{"compound": "NiVO4", "space_group": "C2/c", "method": "r²SCAN+U", "remark": "the magnetic order is undecided", "maximum local moment m_max [μ_B]": 1.07, "saturation magnetization [T]": 0.17, "energy of the lowest non-ferromagnetic order relative to the ferromagnetic state [meV per magnetic atom]": 1}